First-principles data

[r2SCAN] 4H-silicon carbide, defect pair of a C-on-Si antisite and Ga on the Si site (C_{Si}–Ga_{Si}), ground-state configuration in each charge state (remark: not checked against measurements): relaxation volume for q = -1, EF at the VBM = -5.5 Å3, relaxation volume for q = -1, EF at the CBM = -5.8 Å3, slope of defect formation energy vs. (001) biaxial tensile strain, charge state -1, Fermi level at VBM = 184 meV/%, dE_f/dε for uniaxial stress ∥ [100] (ε > 0 in tension, q = -1, EF = E_VBM, min. over orientations) = 70 meV/%, max. dE_f/dε over orientations (uniaxial stress ∥ [100], tensile ε > 0, q = -1, EF = E_VBM) = 75 meV/%
[r2SCAN] cubic tungsten (Pm-3n), B_{i} migration, highest saddle point along the three-dimensional migration path, B with 5 W in its first coordination shell (remark: rough, from a coarse k-mesh): trace of the relaxation volume tensor = 9.1 Å3
[HSE06] quartz (silicon dioxide) (P3_221), defect pair of Ga on the Si site and an interstitial H atom (Ga_{Si}–H_{i}), ground-state configuration in each charge state (remark: the pair may not be bound; not checked against measurements): relaxation volume for q = -2, EF at the VBM = 22.4 Å3, relaxation volume for q = -2, EF at the CBM = -11.3 Å3, slope of defect formation energy vs. (001) biaxial tensile strain, charge state -2, Fermi level at VBM = -101 meV/%, dE_f/dε for uniaxial stress ∥ [100] (ε > 0 in tension, q = -2, EF = E_VBM, min. over orientations) = -62 meV/%, max. dE_f/dε over orientations (uniaxial stress ∥ [100], tensile ε > 0, q = -2, EF = E_VBM) = -42 meV/%
[HSE06] wurtzite BeO (P63mc), interstitial Pd, in the lowest form on its migration path (remark: not checked against measurements): defect relaxation volume for q = 0 = 22.6 Å3